Computed values

substrate-free ZrO<sub>2</sub> film with a thickness of 8 cation layers, cut parallel to the (011) plane of the polar Pca21 crystal, polar axis: c, adsorbed NH<sub>3</sub>: 3 per face, cell area: 38 Å² by PBEsol on r²SCAN+rVV10 geometries (remark: not checked against measurements; includes the effect of the field from its faces' net charge; the bare film is only metastable; it may have no barrier to the lower form; only metastable) -> energy change from the bare film (per NH3 taken up, negative if favorable) -0.935 eV
freestanding Hf<sub>0.5</sub>Zr<sub>0.5</sub>O<sub>2</sub> membrane with (112) faces and 8 cation layers, derived from the tetragonal P42/nmc polymorph, indices in the a, b, c = 3.6, 3.6, 5.2 Å setting, Hf/Zr alternating plane by plane, after adsorption of 1 NH<sub>3</sub> per side per 37 Å² cell by PBEsol on r²SCAN+rVV10 geometries (remark: not checked against measurements; it may have no barrier to the lower form; rough, as the bare film leaves this phase; only metastable) -> energy change from the bare film (per NH3 taken up, negative if favorable) -1.111 eV
substrate-free HfO<sub>2</sub> film with a thickness of 6 cation layers, cut parallel to the (001) plane of the polar Pca21 crystal, polar c axis, 1 H<sub>2</sub>O adsorbed on each surface per 26 Å² cell, surfaces labeled by the as-cut polarization by PBEsol on r²SCAN+rVV10 geometries (remark: the same calculation in r2SCAN+rVV10 missed its lab check; the film left that phase as it relaxed, and what it became depends on the search; rough, as the bare film leaves this phase) -> energy change from the bare film (per H2O taken up, negative if favorable) -1.769 eV
(0001) slab in vacuum with 6 cation layers cleaved from bulk wurtzite ZnO (space group P6_3mc), 2×2 surface unit cell, area 36 Å², 1 F⁻ added to the positively charged face and an equal number of H⁺ to the negatively charged face by r²SCAN on r²SCAN+rVV10 geometries (remark: not checked against measurements; unsure, as the film's gap is nearly or fully closed in r2SCAN+rVV10; includes the effect of the field from its faces' net charge; the bare film is only metastable) -> energy change from the bare film (per pair of charges put on the faces, taking up HF, negative if favorable) -4.030 eV
(0001) slab in vacuum with 7 cation layers cleaved from bulk wurtzite AlN (space group P6_3mc), (2×2) surface cell, OH⁻ on the positive face and H⁺ on the negative face, 3 of each added per 33 Å² by LDA on r²SCAN+rVV10 geometries (remark: not checked against measurements; the bare film is only metastable) -> energy change from the bare film (per pair of charges put on the faces, taking up H2O, negative if favorable) -5.514 eV